Compound  Symmetry  Case  Theory  Result
NbLaSr2O6  C2/m  lattice parameters set to Ba2LaNbO6 values  DFT-r2SCAN  mean nearest-neighbour (NN) spacing 2.183 Å; ⟨d⟩ from the Sr site to its 5 NNs 2.642 Å
WAlInO6  P-31c  under biaxial strain of +1% in the (0001) plane  r2SCAN+D3(BJ)-ATM  lowest Γ-point phonon frequency excluding acoustic modes (imaginary reported as negative) 105.4 cm-1; mean electronic dielectric constant ε_∞ 4.635; n_∞ (orientational average) 2.153; signed birefringence (n_ε − n_ω) -0.124
Sn7Si  R3m  -0.75% biaxial strain in the (11-20) plane  MS-PBEl  theoretical energy band gap 0.0 eV
PdP2S6  Pmna  -  DFT-HSE06  theoretical energy band gap 2.2 eV